First-principles data

hydroxylated monoclinic HfO2(-111), with 2.3 terminal OH and 2.3 bridging OH per nm², reaction O-H* + Cu(hfac)(vtms) → O-Cu(vtms)* + Hhfac (first ligand exchange; vtms = vinyltrimethylsilane), 1.31 nm² cell by RPBE//r²SCAN+rVV10 (remark: r2SCAN+rVV10 missed its lab check on barriers; a higher saddle may lie on the way; a lower path may exist; other bonds change too; the path ends above the lowest product, and the step's own rise may be far lower) => overall barrier (largest rise from any state to a later one, desorption included) 2.61 eV
chlorine-covered α-cristobalite SiO2(101) at 4.9 Cl atoms/nm², etch step (*O)3SiCl + HF(g) + H2O(g) → (*O)2SiClF + *OH + H2O(g) (HF breaking the Si-O back bond, with H2O as the proton's relay), 1.63 nm² cell by HSE06-D3(BJ)//r²SCAN+rVV10 (remark: r2SCAN+rVV10 missed its lab check on barriers; a better way to the gas may need less) => overall barrier (largest rise from any state to a later one, desorption included) 1.35 eV
β-ZrF4(100) with one added ZrF4 unit, ligand transfer F* + BCl3 → Cl* + BFCl2, which hands Cl to the added Zr atom (originally bonded to 6 F), 1.54 nm² cell by r²SCAN+rVV10 (remark: this method missed its lab check on barriers; a more strongly bound state lies off this path) => overall barrier (largest rise from any state to a later one, desorption included) 0.34 eV
(01-12) surface of α-AlF3 at its pentacoordinate site, ligand transfer F* + SOCl2 → Cl* + SOFCl, which hands Cl to a top Al atom (originally bonded to 5 F), 1.92 nm² cell by HSE06-D3(BJ)//r²SCAN+rVV10 (remark: r2SCAN+rVV10 missed its lab check on barriers; a higher saddle may lie on the way; a lower path may exist; the barrier may be largely the molecule's release from another site; the ligand ends on another atom) => overall barrier (largest rise from any state to a later one, desorption included) 1.75 eV
fluorinated (-111) facet of m-ZrO2 carrying 18.0 F per square nanometre, ligand transfer F* + In(CH3)3 → CH3* + InF(CH3)2, which hands CH3 to a top Zr atom (originally bonded to 5 F and 3 O), 1.33 nm² cell by r²SCAN+rVV10 (remark: this method missed its lab check on barriers; a lower path may exist; a more strongly bound state lies off this path; the starting site has a lower form; the surface is metastable, as it has a lower form) => overall barrier (largest rise from any state to a later one, desorption included) 1.62 eV
H diffusing outward at the hexagonal MoSi2(10-11) surface with Si termination, 1.4 H atoms/nm², from its most stable site up to 2.15 Å deep to that on the surface by BEEF-vdW on rescaled rev-vdW-DF2 geometries (remark: not checked against measurements) => overall barrier (without zero-point energy) 0.00 eV
Au(111) with 3.4 F per nm² on its terrace, etch step *AuF + *F → AuF2(g) (the Au is an adatom, and takes F from the terrace), 1.16 nm² cell by RPBE//r²SCAN+rVV10 (remark: not checked against measurements; the open-shell product is less sure) => overall barrier (largest rise from any state to a later one, desorption included) 1.29 eV
hydroxylated β-Ga2O3(010) with a terminal-OH coverage of 5.8 per nm² and a bridging-OH coverage of 5.8 per nm², reaction O-H* + SnCl4 → O-SnCl3* + HCl (first ligand exchange), 1.37 nm² cell by ωB97M-V//r²SCAN+rVV10 (remark: r2SCAN+rVV10 missed its lab check on barriers; the path ends above the lowest product, and the step's own rise may be far lower) => overall barrier (largest rise from any state to a later one, desorption included) 1.38 eV
(110) MgF2 surface, ligand transfer F* + SiBr4 → Br* + SiFBr3, which hands Br to a top Mg atom (originally bonded to 5 F), 1.58 nm² cell by ωB97M-V//r²SCAN+rVV10 (remark: r2SCAN+rVV10 missed its lab check on barriers; a more strongly bound state lies off this path) => overall barrier (largest rise from any state to a later one, desorption included) 0.66 eV
inward migration of P at Si-terminated C49-TiSi2(021), axes a < c < b, 1.2 P atoms/nm², from its most stable site on the surface to that up to 2.37 Å deep by rev-vdW-DF2 (remark: not checked against measurements; the real surface would probably be partly covered by its own adatoms; the saddle leads to a state with a displaced host atom) => overall barrier (without zero-point energy) 3.59 eV, zero-point correction to the barrier 0.01 eV, rate prefactor (300 °C) 1.1e+12 s⁻¹
ZnF2(110) slab with one more ZnF2 unit, ligand transfer F* + AlCl(CH3)2 → CH3* + AlFCl(CH3), which hands CH3 to the added Zn atom (originally bonded to 5 F), 1.65 nm² cell by r²SCAN+rVV10 (remark: this method missed its lab check on barriers; a higher saddle may lie on the way; a more strongly bound state lies off this path; a surface atom is also pulled from its site) => overall barrier (largest rise from any state to a later one, desorption included) 2.17 eV
inward diffusion of O at the Si-terminated TaSi2(10-12) surface, the most weakly bound atom of an adsorbed layer of 9.8 O atoms/nm² (10 per cell), with the others left on the surface, from its most stable site up to 2.15 Å deep to that 2.15 to 4.3 Å deep by r²SCAN+rVV10 on rescaled rev-vdW-DF2 geometries (remark: not checked against measurements; the saddle leads to a state with a displaced host atom) => overall barrier (without zero-point energy) 4.20 eV
inward diffusion of N at the Mo(111) surface, the most weakly bound atom of an adsorbed layer of 9.7 N atoms/nm² (5 per cell), with the others left on the surface, from its most stable site on the surface to that up to 2.15 Å deep by r²SCAN+rVV10 on rescaled rev-vdW-DF2 geometries (remark: not checked against measurements; the layer reconstructs the surface, and other reconstructions may be lower; a whole plane shifted sideways, so it may depend on the slab's size; the saddle leads to a state with another adatom moved) => overall barrier (without zero-point energy) 2.20 eV
GaN(10-10) with each topmost Ga capped by one NH2 and each topmost N by one H, etch step *Ga + *NH + HF(g) + H2O(g) → *Ga-F + *NH-H + H2O(g) (HF splitting its H-F bond over Ga and NH, with H2O as the proton's relay), 0.99 nm² cell by RPBE//r²SCAN+rVV10 (remark: not checked against measurements; a better way to the gas may need less; a lower path may exist) => overall barrier (largest rise from any state to a later one, desorption included) 2.86 eV
inward N diffusion at Cu(110), 1.8 N atoms/nm², from its most stable site up to 2.15 Å deep to that 2.15 to 4.3 Å deep by BEEF-vdW on rescaled rev-vdW-DF2 geometries (remark: the same calculation in rev-vdW-DF2 missed its lab check; a host atom moved far off its site; a whole plane shifted sideways, so it may depend on the slab's size) => overall barrier (without zero-point energy) 1.03 eV
hydroxylated hexagonal La2O3(0001) with a surface OH concentration of 10.0 × 10¹⁴ cm⁻², reaction O-La(iPrCp)2* + H2O → O-La(iPrCp)(OH)* + iPrCpH (co-reactant's ligand exchange; following O-H* + La(iPrCp)3 → O-La(iPrCp)2* + iPrCpH; the grafted La is bonded to one O and two OH of the surface), 1.20 nm² cell by HSE06-D3(BJ)//r²SCAN+rVV10 (remark: r2SCAN+rVV10 missed its lab check on barriers; the barrier may be largely the molecule's release from another site; the path ends above the lowest product, and the step's own rise may be far lower) => overall barrier (largest rise from any state to a later one, desorption included) 1.93 eV
(001) SnF4 surface, ligand transfer F* + TiCl4 → Cl* + TiFCl3, which hands Cl to a top Sn atom (originally bonded to 6 F; already with 1 Cl in place of as many F), 1.65 nm² cell by r²SCAN+rVV10 (remark: this method missed its lab check on barriers; a lower path may exist; the product has a lower form; the saddle may be that of another motion) => overall barrier (largest rise from any state to a later one, desorption included) 1.86 eV
non-crystalline Ta2O5 with 4.7 surface OH per nm², reaction O-H* + Ti(OiPr)4 → O-Ti(OiPr)3* + iPrOH (first ligand exchange), 1.27 nm² cell by rev-vdW-DF2//r²SCAN+rVV10 (remark: r2SCAN+rVV10 missed its lab check on barriers; one patch of a glass that a learned potential made; the path ends above the lowest product, and the step's own rise may be far lower) => overall barrier (largest rise from any state to a later one, desorption included) 1.05 eV
hydrogen-passivated Si0.5Ge0.5(100)-2×1 surface with a single H bonded to every dimer atom, etch step (*Ge)2(*SiH)Ge• + CF3I(g) → (*Ge)2(*SiH)GeI + CF3(g) (the dangling bond taking I from CF3I), 1.22 nm² cell by HSE06-D3(BJ)//r²SCAN+rVV10 with a ωB97M-V cluster correction (remark: r2SCAN+rVV10 missed its lab check on barriers; no saddle was found; one random arrangement of the alloy; semilocal DFT tends to lower or remove radicals' barriers; the barrier from the intact adsorbed state is unknown) => overall barrier (largest rise from any state to a later one, desorption included) 0.11 eV
inward diffusion of B at the W(110) surface, 1.8 B atoms/nm², from its most stable site on the surface to that up to 2.15 Å deep by BEEF-vdW on rescaled rev-vdW-DF2 geometries (remark: not checked against measurements; a lower route may have been missed) => overall barrier (without zero-point energy) 2.65 eV
H penetration into RuAl(110) (Al/Ru termination), 1.3 H atoms/nm², from its most stable site on the surface to that up to 2.15 Å deep by r²SCAN+rVV10 on rescaled rev-vdW-DF2 geometries (remark: not checked against measurements; the slab may have a lower magnetic state) => overall barrier (without zero-point energy) 1.10 eV
outward diffusion of Si at the Pt(111) surface, 2.1 Si atoms/nm², from its most stable site up to 2.15 Å deep to that on the surface by RPBE on rescaled rev-vdW-DF2 geometries (remark: not checked against measurements; metastable, as a structure with a displaced host atom lies lower; a lower route may have been missed; a lower minimum on the inner side makes the barrier from there higher; the saddle leads to a state with a displaced host atom) => overall barrier (without zero-point energy) 0.57 eV
bixbyite In2O3(111) with a bridging hydroxyl coverage of 3.4 OH/nm², reaction O-H* + Ta(NMe2)5 → O-Ta(NMe2)4* + HNMe2 (first ligand exchange), 1.78 nm² cell by RPBE//r²SCAN+rVV10 (remark: r2SCAN+rVV10 missed its lab check on barriers; a barrierless path may exist; charge probably enters the slab's conduction band, so it's sensitive to the k-mesh and method; the path ends above the lowest product, and the step's own rise may be far lower) => overall barrier (largest rise from any state to a later one, desorption included) 1.24 eV
Si(100)-(2×1), with one Cl on each dimer atom, etch step (*Si)2(*SiCl)SnCl → the surface without it + SnCl2(g) (SnCl2 leaving, with its neighbour's Cl; Sn in place of the reacting Si atom), 1.18 nm² cell by HSE06-D3(BJ)//r²SCAN+rVV10 (remark: r2SCAN+rVV10 missed its lab check on barriers; for the first to leave a perfect terrace; other bonds change too; the saddle may be that of another motion) => overall barrier (largest rise from any state to a later one, desorption included) 4.87 eV